isolated Hf adatom at a close-packed step edge of Nb(110)
functional: DFT (PBEsol)
ΔE(terrace → step foot): -1.310 eV

single Nb-for-Ti substitution 1.0 Å under the terminating Si plane of C54 TiSi2(111), unit cell with a < b < c
functional: rev-vdW-DF2
remark: the clean surface is partly reconstructed
minimum Nb–Ti interatomic distance: 3.15 Å

thermal ALD of HfN on Hf/N-terminated HfN(100) from HfF4, then N2H4, doses: 10 Pa for 2 s then 100 Pa for 10 s, with 5 s purges
functional: a mean-field microkinetic model on rev-vdW-DF2 (worse than guessing on published processes)
remark: this model missed its lab check; the model lacks some of a nitride's states, so a lack of growth may be false; saturation is unsure, as dense layers rebuild the surface; no growth of HfN; that may be false, as this functional puts deposition too far uphill; growth may be false, as a reactant would probably just condense
net GPC (Hf, 100 °C): 0.00 atoms/nm²
net GPC (N, 100 °C): 0.00 atoms/nm²
net GPC (Hf, 200 °C): 0.00 atoms/nm²
net GPC (N, 200 °C): 0.00 atoms/nm²

anatase TiO2 [I4_1/amd], vanadium on the Ti site, N↑ − N↓ equivalent to 0 μB at q = +1 and 1 μB at q = 0
functional: HSE06 hybrid DFT
remark: the carrier changes its orbital on the way; such barriers missed their lab check, and real ones can be far lower
Marcus barrier for conduction-band electron capture by the +1 charge state: 0.08 eV

Si(CH3)3(NH2) + NH3 → Si(CH3)2(NH2)2 + CH4 (gas-phase protonolysis)
functional: ωB97M-V//ωB97X-D3(BJ)
remark: this method missed its lab check on activation energies
activation enthalpy at 298 K relative to the separated reactants on the singlet surface: 190.6 kJ/mol

In-Ga-Zn oxide (amorphous, 2:1:2 metal atomic ratio), O atom (bonded to 1 In and 3 Zn; 3.05 Å from the defect) at an O vacancy holding one H (charge +1; as H on metal; the missing O was bonded to 2 Ga and 1 Zn; nearest metals Ga at 1.7 Å, Zn at 2.1 Å, Ga at 2.8 Å, Zn at 2.9 Å and In at 3.4 Å)
functional: r2SCAN meta-GGA
remark: such values missed their lab check; a learned potential made the glass; includes a lasting rearrangement of the glass
¹⁷O quadrupole coupling constant (C_Q): 1.61 MHz
EFG asymmetry parameter η: 0.83

amorphous Ga2O3, one Ar atom, at one cell's bottleneck, centred 1.81 Å from the nearest atom of the undisturbed glass, closest contact Ar to O 2.50 Å, at the transition state
functional: r2SCAN+rVV10
remark: a learned potential made the glass; bonds of the glass change; what the saddle joins is unconfirmed; a lower path may be missing; the top is approximate, as no saddle converged
highest harmonic eigenfrequency of the guest with the glass immobilised: 270 cm^-1
2nd highest guest harmonic frequency in the frozen-host approximation: 250 cm^-1

In-Ga-Zn oxide (amorphous, 1:1:4 metal atomic ratio), O atom (bonded to 1 Ga and 2 Zn at 1.85 to 1.99 Å), undefected host, quenched structure no. 6
functional: LAK on r2SCAN geometries
remark: such values missed their lab check; a learned potential made the glass; the sign means little, as η is near 1
¹⁷O quadrupole coupling constant (C_Q): 3.25 MHz

Li-Y co-doped wurtzite ZnO with 8.33% Li and 8.33% Y on the cation sites, stress-free, Zn40Li4Y4O48 SQS supercell, one configuration
functional: r2SCAN meta-GGA
remark: not checked against measurements
κ_⊥ (static, perpendicular to c, fixed strain): 9.17
ε_33^S (static): 12.50

In-Ga-Zn oxide (amorphous, 4:1:1 metal atomic ratio), In atom (bonded to 5 O at 2.07 to 2.25 Å), undefected host, quenched structure no. 6
functional: LAK on r2SCAN geometries
remark: such values missed their lab check, which had only other elements; a learned potential made the glass
¹¹⁵In C_Q: 328 MHz

amorphous In2O3, O atom (bonded to 3 In; to 4 In without the defect; 3.61 Å from the defect) at an O vacancy holding one H (charge +1; as H on metal; the missing O was bonded to 3 In; nearest metals In at 2.1 Å, In at 2.2 Å, In at 2.3 Å, In at 3.1 Å and In at 3.2 Å)
functional: LAK on r2SCAN geometries
remark: such values missed their lab check; a learned potential made the glass
¹⁷O quadrupole coupling constant (C_Q): -2.98 MHz

Si3N4 (amorphous, surface NH2: 4.3 nm⁻², surface NH: 4.3 nm⁻²), etch step (*N)2(*NH)SiF + HF(g) + NH3(g) → (*N)(*NH)SiF2 + *NH + NH3(g) (HF breaking the Si-N back bond (to *N), with NH3 as the proton's relay), site: Si, initial bonds: F 1.61 Å, N 1.70 Å, N 1.78 Å, N 1.82 Å, bond broken: 1.78 Å, cell area: 1.16 nm²
functional: r2SCAN+rVV10
remark: not checked against measurements; its edge-sharing tetrahedra may be unusually reactive; one patch of a glass that a learned potential made; one site of one small amorphous model; other bonds change too; the surface is metastable, as it has a lower form
E_rxn (non-interacting products minus non-interacting reactants): -1.39 eV
reaction energy from separated reactants to adsorbed products: -1.65 eV